Calculated properties

- F-bearing a-HfO2 + 0.8 HF(ads)/nm² in a rearranged geometry, in-plane supercell area: 1.20 nm2: r2SCAN+rVV10 (remark: from a provisional projection; one patch of a glass that a learned potential made) mean ICOHP per H-O bond, added H with 1 O neighbors -9.46 eV, ICOBI-derived mean bond order of H–O bonds formed by added H having 1 O in the first coordination shell 0.79